Simulation summary

At the r²SCAN+rVV10 level, the Al2GaSb3 (101) surface (#9) shows a surface energy of 0.74 J/m2.
At the DFT-r2SCAN level, the PdMgSr (101) surface (#62) shows a surface energy of 0.64 J/m2.
According to DFT-r2SCAN, the ZnSc4HfAs6O24 (010) surface (#8) has a surface energy of 1.55 J/m2.
At the DFT-r2SCAN level, the Ga24Pt9La4 (010) surface (#12) shows a surface energy of 1.14 J/m2.
According to r²SCAN+rVV10, the CuAgI2 (100) surface (#122) has a surface energy of 0.24 J/m2.
According to DFT-r2SCAN, the SnMgCuLiS4 (101) surface (#7) has a surface energy of 0.53 J/m2.
At the DFT-r2SCAN level, the (10-11) surface of LiPO3NH3 (R3) shows a surface energy of 0.37 J/m2.
According to DFT-r2SCAN, the Zr2ON2 (111) surface (#73) has a surface energy of 1.32 J/m2.
At the DFT-r2SCAN level, the InSc4N3 (10-10) surface (#194) shows a surface energy of 1.47 J/m2.
According to r²SCAN+rVV10, the PtPdS4 (001) surface (#14) has a surface energy of 0.22 J/m2.
At the DFT-r2SCAN level, the TiHf8ScN12 (10-2) surface (#12) shows a surface energy of 1.46 J/m2.
At the DFT-r2SCAN level, the IrCo3Fe4 (100) surface (#229) shows a surface energy of 2.75 J/m2.
At the DFT-r2SCAN level, the (10-17) surface of BaThP2 (R-3m) shows a surface energy of 0.76 J/m2.
At the DFT-r2SCAN level, the GaZn2CuTe4 (001) surface (#121) shows a surface energy of 0.46 J/m2.
At the DFT-r2SCAN level, the PbHgCd4O10B2 (010) surface (#62) shows a surface energy of 0.75 J/m2.
According to DFT-r2SCAN, the (11-1) surface of Sr16Bi7PdSc7HfO48 (P-1) (remark: may be polar) has a surface energy of 1.29 J/m2.